Simulation summary

cubic BaFeO3 (Pm-3m), +2.4% biaxial strain in the (111) plane by LAK => D(E) averaged from about 0.2 eV below to about 0.2 eV above EF 0.278 states/eV per atom, electron spin polarization in an energy window around EF -0.77 %, highest spin magnetic moment among all atomic sites 3.677 μB, E_strain 12.85 meV atom⁻¹, average in-plane stress (tensile positive) 6.991 GPa
orthorhombic Hf5Sc3In (Fmm2, No. 42) by HSE06 => enthalpy of formation -0.01 eV atom⁻¹
orthorhombic LaInOSe2 (Aem2, No. 39) by PBEsol => lattice parameter a 13.32 Å, lattice constant b 5.774 Å, cell length c 5.831 Å, volumetric mass density 6.335 g/cm³, mean nearest-neighbor separation 2.482 Å
monoclinic Sb3Al2AsN2P2 (Cm, No. 8) by HISS+SOC => calculated energy band gap 0.00 eV